Na3AgO2 in Ibam, Ho on Na's site, site 4a at 0 0 0.25 / r²SCAN with HSE06 band edges (remark: further charges may be stable; 4f levels left out) / trap depth E_c − E_t (1+/0): 0.16 eV
YbIr2 in Fd-3m / DFT-r2SCAN / ε_1 at 633 nm: -14 / dielectric loss factor ε″ at 633 nm wavelength: 41
MgNiPt4Ga2 in P4/mmm / DFT-r2SCAN / electric field gradient V_zz at Pt: 15.2 ×10²¹ V/m² / Pt-site field-gradient asymmetry parameter: 0.63
Nb2Co7 in Fmmm / DFT-r2SCAN / one-dimensional rms displacement of Nb atoms at 298 K: 0.073 Å / one-dimensional rms displacement of Co atoms at 298 K: 0.073 Å
Hf4Au2CN in P-3m1, 197Au Mössbauer spectrum / DFT-r2SCAN / quadrupole splitting ΔE_Q of Au: -5.27 mm/s / electric field gradient V_zz at Au: -49.6 ×10²¹ V/m² / Au-site field-gradient asymmetry parameter: 0.00
RbAgIrF6 in C2, 193Ir Mössbauer spectrum / DFT-r2SCAN / quadrupole splitting ΔE_Q of Ir: -6.63 mm/s / electric field gradient V_zz at Ir: -43.0 ×10²¹ V/m² / Ir-site field-gradient asymmetry parameter: 0.08
Y3Zr3CuTe2 in P-62m / DFT-r2SCAN / Weiss temperature: 9.8 K
Pd2AuGa in Fmmm / DFT-r2SCAN / electric field gradient V_zz at Au: -15.4 ×10²¹ V/m² / Au-site field-gradient asymmetry parameter: 0.04 / magnitude of the Au quadrupole coupling constant: 203 MHz / maximum gold nuclear quadrupole resonance (NQR) frequency: 102 MHz
SrCa3 in C2/m / DFT-r2SCAN / density of states at the Fermi level: 0.42 per eV per atom / band-structure Sommerfeld coefficient γ_band: 3.92 mJ/(mol K²)
NaLa(CO3)2 in Pmc2_1, temp. 300 K / DFT-r2SCAN / % of heat-carrying phonon scattering from 4ph processes: 11 / percentage of lattice thermal conductivity from wave-like tunnelling: 17
Ti2IrPd in P4/mmm / DFT-r2SCAN / magnitude of the Ir quadrupole coupling constant: 92.4 MHz / maximum iridium nuclear quadrupole resonance (NQR) frequency: 46.2 MHz
SrIr3Ge2 in P6/mmm / DFT-r2SCAN / magnitude of the Ir quadrupole coupling constant: 201 MHz / maximum iridium nuclear quadrupole resonance (NQR) frequency: 102 MHz
Mg0.938Cr0.062O in Fm-3m, random alloy / DFT-HSE06 / calculated band gap: 2.99 eV
Fe4CoPt3 in I4/mmm / DFT-r2SCAN / Fe-site field-gradient asymmetry parameter: 0.24
Sr3Ag2Fe2O5S2 in I4/mmm / r²SCAN + SOC / Fe orbital magnetic moment (spin quantization axis along c): 0.018 μ_B / Fe orbital magnetic moment (spin quantization axis along [110]): 0.018 μ_B
YTa6Cl18 in R-3 / r²SCAN+rVV10 / NN Ta–Cl separation: 2.44 Å / NN Y–Cl separation: 2.64 Å